crystal  space group  case  functional  result
α-AgGaO2  R-3m  -  r2SCAN  average κL at 300 K 23.77 W/(m·K); phonon thermal conductivity perpendicular to the c-axis at 300 K 20.39 W/(m·K); phonon thermal conductivity along the c-axis at 300 K 30.53 W/(m·K); lattice thermal conductivity (κxx + κyy + κzz)/3 at 300 K with one isotope per element 24.10 W/(m·K)
SrScPO  Pmc2_1  -  PBEsol  hole conductivity effective mass (directional harmonic mean) 0.494 m₀
Cs2CoS2F  P-3m1  +1.5% uniaxial strain along [0001]  r2SCAN  lowest optical phonon frequency at Γ (imaginary shown as negative) 47.42 cm⁻¹; one-third of the trace of the high-frequency dielectric tensor 6.785; long-wavelength refractive index n∞ averaged over polarisation directions 2.605
V4Mo  R-3m  pressurized to 8 GPa  PET-OMAD-S (machine-learned potential)  atomic volume 12.8 A^3/atom